MoPZr [P-62m] | r²SCAN | Drude plasma frequency 2.4 eV | RMS Fermi speed 0.31 ×10⁶ m/s | logarithmic average phonon frequency ω_log 24 meV | coupling-weighted RMS phonon energy 27 meV | EPC constant λ × second moment of the phonon energy ⟨ω²⟩ 210 meV² | phonon energy at which the cumulative electron-phonon coupling λ(ω) reaches half its total 24 meV
Ba2PdPtIn4 [Amm2] | r²SCAN | Drude plasma frequency 3.7 eV | RMS Fermi speed 0.60 ×10⁶ m/s | sum of the spin-up and spin-down DOS at the Fermi energy 0.40 per eV per atom | electron-phonon coupling strength 0.36 | λ_tr 0.36 | phonon energy at 50% of the integrated transport EPC strength λ_tr 8.9 meV
Al3Ca3Ge2Pt [P-62m] | r²SCAN | Drude plasma frequency 3.3 eV | RMS Fermi speed 0.54 ×10⁶ m/s | logarithmic average phonon frequency ω_log 21 meV | coupling-weighted RMS phonon energy 24 meV | EPC constant λ × second moment of the phonon energy ⟨ω²⟩ 170 meV² | phonon energy at which the cumulative electron-phonon coupling λ(ω) reaches half its total 23 meV
BaGe2Ru2 [Fddd] | r²SCAN | Drude plasma frequency 1.7 eV | RMS Fermi speed 0.26 ×10⁶ m/s | logarithmic average phonon frequency ω_log 14 meV | coupling-weighted RMS phonon energy 19 meV | EPC constant λ × second moment of the phonon energy ⟨ω²⟩ 70 meV² | phonon energy at which the cumulative electron-phonon coupling λ(ω) reaches half its total 14 meV